First-principles data

| compound | symmetry | functional | net magnetic moment [μB/atom] |
|---|---|---|---|
| intermetallic Mn3Pb | P6_3/mmc, no. 194 | HSE12s | 3.5 |
| Ge2MnSe4 | R-3m | HSE12s | 0.6 |
| intermetallic VPd2Au | Fmmm, no. 69 | BLYP | 0.0 |
| intermetallic ScFe4Au | F-43m, no. 216 | HISS | 1.7 |